First-principles data

* Cu in Fm-3m, free-standing 1.86 nm thick (111) film, 9 atomic layers, with 9 N atoms/nm² adsorbed in an ordered layer on the top face: PBEsol on rescaled r2SCAN geometries (remark: this method missed its lab check on elements' work functions) average work function of the top and bottom surfaces 5.74 eV
* N(CH$_3$)$_2$* on Mo(321), 1.11 nm² cell: rev-vdW-DF2 eΦ at an adsorbate coverage of 0.9 per nm² 4.04 eV, q$_{Bader}$ per adsorbate (average, 0.9 nm⁻²) -0.51 e, eΦ at an adsorbate coverage of 1.8 per nm² 3.73 eV, q$_{Bader}$ per adsorbate (average, 1.8 nm⁻²) -0.52 e, eΦ at an adsorbate coverage of 2.7 per nm² 3.50 eV, q$_{Bader}$ per adsorbate (average, 2.7 nm⁻²) -0.54 e
* CN* on Ru(10$\bar{1}$1), 0.93 nm² cell: rev-vdW-DF2 eΦ at an adsorbate coverage of 4.3 per nm² 5.93 eV, q$_{Bader}$ per adsorbate (average, 4.3 nm⁻²) -0.82 e, eΦ at an adsorbate coverage of 5.4 per nm² 6.08 eV, q$_{Bader}$ per adsorbate (average, 5.4 nm⁻²) -0.77 e, eΦ at an adsorbate coverage of 7.6 per nm² 6.32 eV, q$_{Bader}$ per adsorbate (average, 7.6 nm⁻²) -0.71 e
* CHC adlayer on the Al/Ru-terminated RuAl(110) surface, 1.01 nm² cell: rev-vdW-DF2 eΦ at an adsorbate coverage of 6.9 per nm² 4.33 eV, q$_{Bader}$ per adsorbate (average, 6.9 nm⁻²) -1.04 e, eΦ at an adsorbate coverage of 7.9 per nm² 4.60 eV, q$_{Bader}$ per adsorbate (average, 7.9 nm⁻²) -1.09 e
* SiF* on Ir(111), 1.03 nm² cell: rev-vdW-DF2 eΦ at an adsorbate coverage of 1.0 per nm² 5.81 eV, q$_{Bader}$ per adsorbate (average, 1.0 nm⁻²) 1.09 e, eΦ at an adsorbate coverage of 3.9 per nm² 5.80 eV, q$_{Bader}$ per adsorbate (average, 3.9 nm⁻²) 1.14 e, eΦ at an adsorbate coverage of 5.8 per nm² 5.74 eV, q$_{Bader}$ per adsorbate (average, 5.8 nm⁻²) 1.15 e
* an adlayer of SiH on Si-terminated hexagonal MoSi2(10-11), 1.07 nm² cell: rev-vdW-DF2 eΦ at an adsorbate coverage of 0.9 per nm² 4.95 eV, q$_{Bader}$ per adsorbate (average, 0.9 nm⁻²) -0.02 e, eΦ at an adsorbate coverage of 3.7 per nm² 4.62 eV, q$_{Bader}$ per adsorbate (average, 3.7 nm⁻²) -0.03 e, eΦ at an adsorbate coverage of 5.6 per nm² 4.25 eV, q$_{Bader}$ per adsorbate (average, 5.6 nm⁻²) -0.06 e